Calculated properties

According to PBEsol on HSE06 geometries, interstitial Ir in alpha-Al2O3 in R-3c (charge +2, spin 1/2, about Ci symmetry, nucleus: O with 4 Al at 1.88 to 2.08 Å and 1 Ir at 2.22 Å, 2.22 Å from the atom with the most spin, mean of 2 alike) has an isotropic ¹⁷O hyperfine coupling a of -114 MHz, an axial ¹⁷O hyperfine coupling b (A∥ = a + 2b) of -26.0 MHz, a quadrupole coupling eQVzz/h of ¹⁷O of 1.88 MHz and a net spin on the atom (in its Voronoi cell) of 0.162 electrons.
At the DFT-r2SCAN level, Ar migration by the interstitial mechanism in Ni2Si in Pnma (at rest Ar takes a site of Si and pushes that atom out, at the highest saddle for diffusion along [010], Ar next to 5 Ni and 3 Si, host Ni displaced off the lattice sites) (remark: rough, from a coarse k-mesh) shows a relaxation volume of 29.5 Å³.
At the rev-vdW-DF2 level, the reaction Ni(EtCp)2* → Ni(EtCp)* + (EtCp)* on Ni/Si-terminated NiSi(111) precovered with 2.6 H per nm² (1.54 nm² cell) (remark: this method missed its lab check on clean surfaces' barriers; any barrier to entering the layer is left out; DFT didn't follow the whole path) shows an energy of the transition state relative to the gas-phase reactant of -0.39 eV.
At the r2SCAN+rVV10 level, Ti-doped tetragonal HfO2 (P42/nmc) with 6.25% of the cation sites substituted (clamped to the polar phase's (111) plane at -2% biaxial strain, in its own lowest orientation, one quasi-random Hf30Ti2O64 cell) (remark: the tetragonal cell is distorted, and is tetragonal only on average) shows a mean bond length of Ti of 1.943 Å.
According to DD-PBE0 on HSE06 geometries, As on Si's site next to F on C's site in 4H-SiC in P63mc (4H polytype, charge +1, spin 1/2, on the hexagonal site of Si and the quasi-cubic site of C, about C1 symmetry, nucleus: C with 4 Si at 1.87 to 1.89 Å, 4.62 Å from the atom with the most spin) has an isotropic ¹³C hyperfine coupling a of 22.7 MHz, an axial ¹³C hyperfine coupling b (A∥ = a + 2b) of 1.04 MHz and a net spin on the atom (in its Voronoi cell) of 0.013 electrons.
At the PBE0-D3(BJ)/SMD//B3LYP-D4 level, the aqueous B(OH)2-OSi(OH)3 + H2O reaction (B-O cleavage, borosilicate glass cluster model) (1 further explicit water, in pure water, associative path) (remark: this method missed its lab check) shows a Gibbs energy of the reactant complex relative to the separated reactants (25 °C) of 7.5 kJ/mol, a Gibbs energy of the first transition state relative to the separated reactants (B-O forms, 25 °C) of 40.7 kJ/mol, a Gibbs energy of the intermediate relative to the separated reactants (adduct, 25 °C) of 37.2 kJ/mol, a Gibbs energy of the second transition state relative to the separated reactants (B-O breaks and 2 H transfers, 25 °C) of 77.1 kJ/mol and a Gibbs energy of the product complex relative to the separated reactants (25 °C) of 11.4 kJ/mol.
According to RPBE//r2SCAN+rVV10, the reaction N(surface) + 3/2 F2(g) → 3 F(surface) + 1/2 N2(g) on GaN(0001) at 3 F per 4 top-layer Ga, in which 2.9 N atoms per nm² have each been replaced by 3 F (1.05 nm² cell) (remark: not checked against measurements; a rebuilt layer, which a real surface needn't reach; the polar slab has an unscreened field) has a mean reaction energy (from zero up to this coverage) of -9.12 eV.
At the DD-r2SCAN level, a S–Zr defect pair (SO–ZrSi) in α-quartz O2Si (net spin 1 μB at charge -1 and 0 μB at charge -2) (remark: it has rearranged away from the named sites; a lower electronic state was found; such values missed their lab check) shows a relaxation energy (charge -1, from the geometry of charge -2) of 2.60 eV and a relaxation energy (charge -2, from the geometry of charge -1) of 2.43 eV.
According to HISS, a single Cl-for-O substitution in a low-density model of amorphous InGaZnO4 at 5.53 g/cm³ (at an O site originally bonded to In at 2.14 Å, In at 2.18 Å, In at 2.25 Å, In at 2.26 Å) (remark: a learned potential made the glass; not checked against measurements; one site in one model; one of its charges may have a lower form; the ion has left its site, so it's more like an interstitial near a neutral vacancy) has a transition level below conduction band (+1/-1) of -0.42 eV.
At the r2SCAN on HSE06 geometries level, substitutional Y on the Ge site (YGe) in rutile GeO2 in P42/mnm (charge 0, spin 1/2, about Cs symmetry, nucleus: Ge with 6 O at 1.79 to 1.93 Å, 1.93 Å from the atom with the most spin) (remark: the isotropic part lacks core polarization) shows an isotropic ⁷³Ge hyperfine coupling a of 7.06 MHz and an axial ⁷³Ge hyperfine coupling b (A∥ = a + 2b) of 0.19 MHz.
At the PBEsol on HSE06 geometries level, interstitial H (charge -1; 4.6 Å into the amorphous Si3N4 from the interface; nearest its centre are H at 0.0 Å, Si at 1.4 Å and N at 2.2 Å) in a stack of Si3N4/Si(001) stack (remark: atoms' shifts narrowly missed their lab check; one small model of the interface) shows an initial-state N 1s binding-energy shift caused by the defect (one atom 3.3 Å from the defect's centre) of -0.15 eV and an initial-state N 1s binding-energy shift caused by the defect (one atom 3.4 Å from the defect's centre) of -0.20 eV.
At the ωB97M-V/SMD//B3LYP-D4 with 12 explicit outer waters level, the aqueous equilibrium [Ti(H2O)6]³⁺ + SO4²⁻ ⇌ [Ti(SO4)(H2O)5]⁺ + H2O (ligand, in any protonation state: sulfate) (remark: this method missed its lab check; the method's mean absolute error on like measurements is 2.5 log units) shows a log10 of the binding constant at 25 °C of 5.5 and a standard Gibbs energy of reaction at 25 °C of -31.3 kJ/mol.
According to G0W0 from r2SCAN + r2SCAN relaxation energies, Br on F's site in α-AlF3 in R-3c (remark: the host's gap may be too narrow; not converged with the cell's size; not checked against measurements) has a transition level above valence band (+1/0) of 5.04 eV.
According to LDA on r2SCAN+rVV10 geometries, a t-Hf0.5Zr0.5O2 (101) slab in vacuum (P42/nmc, 6 cation layers) (indexed on a 3.6 × 3.6 × 5.2 Å cell, Hf and Zr in alternate planes, bare, doped with 1 Y for Hf and 1 interstitial H per 45 Å² cell, dopants in the outermost cation layer) (remark: not checked against measurements) has a solution energy (taking up bixbyite Y2O3 and H2O and giving off monoclinic HfO2) of -2.108 eV per Y and a change on doping in the vacuum-level step (face near the dopants minus far face) of -1.33 eV.
At the r2SCAN with HSE06 band edges level, Re on Pb's site in PbZrO3 in Pbam (on the 4h site with 8 O neighbours at a mean 2.73 Å) (remark: spin-orbit coupling matters here, and is left out; less sure for a partly filled d or f shell; a charge may not be stable; the host's gap is unsure) shows a transition level above valence band (0/-1) of 2.97 eV, a transition level below conduction band (0/-1) of 0.89 eV, a transition level above valence band (-1/-2) of 3.01 eV, a transition level below conduction band (-1/-2) of 0.85 eV, a transition level above valence band (-2/-3) of 3.04 eV and a transition level below conduction band (-2/-3) of 0.82 eV.
According to LAK on r2SCAN geometries, a Zn atom (bonded to 4 O; 2.14 Å from the defect) at an O vacancy (charge 0; the missing O was bonded to 1 In, 1 Ga and 2 Zn; nearest metals In at 1.6 Å, Ga at 1.9 Å, Zn at 2.1 Å, Zn at 2.1 Å and Zn at 3.5 Å) in amorphous phase of In-Ga-Zn-O with 1:3:6 cation stoichiometry (remark: such values missed their lab check; a learned potential made the glass) has a quadrupole coupling C_Q of ⁶⁷Zn of 43.8 MHz.
According to LC-ωPBE-D3(BJ)/SMD//B3LYP-D4, In–N bond scission in In(NH2)2(NH3)-NHIn(NH2)2(NH3), a molecular model of InN, via acidic hydrolysis with H3O⁺ in water (3 further explicit waters, etchant at 1 mol/L, hydrolysis) (remark: this method missed its lab check; the change with temperature is unreliable; the metal has fewer neighbors than in many solids, so may react far more easily than its film; the metal may hold too few waters; ωB97M-V's barriers on metals are below measured ones; forms with a further bridge, which can be much lower, were left out) has a log10 of the Eyring rate per bond in s⁻¹ (80 °C, 1 mol/L of etchant) of 1.0 and a log10 of the Eyring rate per bond in s⁻¹ (160 °C, 1 mol/L of etchant) of 3.1.
At the HSE06 (relaxed in HSE06) + transition-state theory with r2SCAN prefactors level, interstitial H in amorphous In-Zn oxide (In:Zn = 1:2) (156-atom sample no. 7) (remark: a learned potential made the glass; the activation energy is too high, to judge by measurements; corrected for the glass's own relaxation) shows a log10 of the defect's diffusivity in cm²/s (charge +1, at 100 °C) of -15.5, a log10 of the defect's diffusivity in cm²/s (charge +1, at 200 °C) of -12.5, a log10 of the defect's diffusivity in cm²/s (charge +1, at 300 °C) of -10.6 and a log10 of the defect's diffusivity in cm²/s (charge +1, at 400 °C) of -9.2.
At the ωB97M-V//ωB97X-D3(BJ) level, the gas-phase dissociation VCl3(OSiMe3)⁻ → VCl3 + OSiMe3⁻ (remark: not checked against measurements) shows a dissociation energy at 0 K of 4.57 eV.
According to LAK on r2SCAN geometries, an O atom (bonded to 3 In and 1 Ga; to 2 In and 1 Ga without the defect; 3.33 Å from the defect) at interstitial H (charge -1; as a hydroxyl; nearest metals In at 2.6 Å, In at 2.6 Å, In at 2.7 Å, In at 2.7 Å and In at 3.1 Å) in non-crystalline In-Ga oxide of metal composition In:Ga = 3:1 (remark: such values missed their lab check; a learned potential made the glass; metals trap two of the electrons, and in HSE06 such forms are almost never as stable as charge +1; includes a lasting rearrangement of the glass) has a quadrupole coupling C_Q of ¹⁷O of 2.09 MHz.
According to DD-r2SCAN, B on Si's site next to interstitial Si in diamond cubic Si in Fd-3m (net spin 1 μB at charge 0 and 0 μB at charge -1) (remark: one charge is never the lowest (negative U)) has a transition level above valence band (0/-1) of 0.81 eV and a transition level below conduction band (0/-1) of 0.34 eV.
According to r2SCAN+rVV10, a free-standing (001) slab of polar orthorhombic (Pca21) Hf0.5Zr0.5O2 with 6 cation layers (polar axis c, Hf and Zr in alternate planes, at +1.5% biaxial strain, with 1 × (OH⁻ added on the positive face and H⁺ added on the negative face) per 27 Å² cell) (remark: not checked against measurements; rough, as the bare film leaves this phase) has an energy change from the bare film (per pair of charges put on the faces, taking up H2O, negative if favorable) of -1.310 eV.
According to HSE06-D3(BJ)//r2SCAN+rVV10, the ligand transfer F* + Hacac → acac* + HF, which hands acac to a top Ga atom (originally bonded to 5 F) on amorphous GaF3 (1.39 nm² cell) (remark: not checked against measurements; one site of one small amorphous model) has an adsorption energy before reaction (negative if bound) of -1.44 eV and a reaction energy (from the separated reactants to the separated products, in the surface's lowest form found) of -0.95 eV.
At the DD-r2SCAN level, a Zr–Zr defect pair (ZrSc–ZrSc) in bixbyite O3Sc2 (in its lowest form at each charge) (remark: not checked against measurements) shows a relaxation volume (charge 0) of 5.9 Å³, a slope of the formation energy with tensile biaxial strain in the (001) plane (charge 0, minimum over orientations) of -88 meV/%, a slope of the formation energy with tensile biaxial strain in the (001) plane (charge 0, maximum over orientations) of -69 meV/%, a slope of the formation energy with tensile strain under uniaxial stress along [110] (charge 0, minimum over orientations) of -52 meV/% and a slope of the formation energy with tensile strain under uniaxial stress along [110] (charge 0, maximum over orientations) of -15 meV/%.
At the HISS level, interstitial H near the a-Y2O3/a-SiO2 interface (3.7 Å into the amorphous Y2O3 from interface 1, bonded to 1 O at charge +1, bonded to 3 Y at charge -1, Fermi level at the VBM of amorphous Y2O3, against H2 molecules) (remark: one site in one model; its depth differs with its charge; not checked against measurements) shows a formation energy (charge +1) of -3.24 eV.
According to harmonic transition-state theory on rev-vdW-DF2, N2H4* decomposition to 2 NH2* on the acetylacetonate-covered Ir(211) surface (1.6 ligands/nm²) (1.82 nm² cell, acac: acetylacetonate) (remark: this method missed its lab check on clean surfaces' barriers; the layer has a lower arrangement that the search missed; the layer rearranges into a higher form than its reference, and a lower one may exist; the search may have missed a lower arrangement of the layer; any barrier to entering the layer is left out) has a log10 of the reaction probability per collision from the gas (300 °C, if the layer doesn't block it) of 0.0.
At the DFT-HSE06 level, a N–vacancy defect pair (NO–VLa) in rhombohedral AlLaO3 in R-3c (in its lowest form at each charge) (remark: rough, as the host's stress is far from linear; not checked against measurements) shows a change in formation energy at a hydrostatic volume change of -1.5% (charge +2, Fermi level at the valence band top) of 119 meV, a change in formation energy at a hydrostatic volume change of +1.5% (charge +2, Fermi level at the valence band top) of -136 meV, a change in formation energy at +2% biaxial strain in the (001) plane (charge +2, Fermi level at the valence band top) of -197 meV and a change in formation energy at -1% strain under uniaxial stress along [100] in the most favourable orientation (charge +2, Fermi level at the valence band top) of 165 meV.
According to harmonic transition-state theory on r2SCAN+rVV10//rev-vdW-DF2, O2* → 2 O* on PF3-precovered Ru(0001) (2.9 PF3/nm²) (1.02 nm² cell) (remark: the same calculation in rev-vdW-DF2 missed its lab check on clean surfaces' barriers; the saddle is mainly another motion than the bond's breaking) has a log10 of the backward rate constant in s⁻¹ (300 °C, per site at unit coverages) of -24.0.
At the r2SCAN+rVV10//rev-vdW-DF2 level, the elementary step N2O* → NO* + N* on C6H6-covered Mo(110) with 1.7 preadsorbed C6H6 per nm² (1.75 nm² cell) (remark: the same calculation in rev-vdW-DF2 missed its lab check on clean surfaces' barriers; an adsorbed state may be short-lived; it may split as it lands; the barrier may be too high, as the path starts above the reactants' lowest state; the layer rearranges into a higher form than its reference, and a lower one may exist; a lower path, on which other bonds change too, may exist) shows an activation barrier from the adsorbed reactant of 0.85 eV.
According to r2SCAN molecular dynamics, the recoil ejection of Hf from the surface of hydroxylated monoclinic HfO2 (001) surface with a bridging-OH density of 7.6 nm⁻² (kick along the outward normal to the Hf atom, which has 6 Hf-O bonds to the surface and lies 1.70 Å below the highest atom, 1.06 nm² cell at 0 K, one trajectory after a recoil of 12.63 eV, the departing fragment being the kicked atoms with any ligands that hung on them, less any that have broken away) (remark: may be off, as the trajectory didn't conserve energy well) has a rise of the departing fragment (at 199.25 fs) of 3.51 Å, a rise of the departing fragment (at 249.91 fs) of 4.01 Å, a rise of the departing fragment (at 318.91 fs) of 4.50 Å, a rise of the departing fragment (at 383.41 fs) of 5.01 Å, a rise of the departing fragment (at 449.41 fs) of 5.51 Å and a rise of the departing fragment (at 528.91 fs) of 6.00 Å.
According to HSE06 on r2SCAN geometries, an additional Mn atom in porous low-k organosilicate (SiCOH) containing two CH3 groups for every three Si (charge +1, Fermi level at mid-gap, mean over cells' lowest sites) (remark: not checked against measurements; the glass is a bond-switching model) has a solution energy (against a free Mn atom) of -0.87 eV.
According to RPBE//rev-vdW-DF2, breakdown of AlH(CH3)Cl already adsorbed on Al/Ru-terminated RuAl(110) into AlHCl* and CH3* (remark: this method puts whole depositions too far uphill) has a reaction energy (each species adsorbed separately) of -0.02 eV.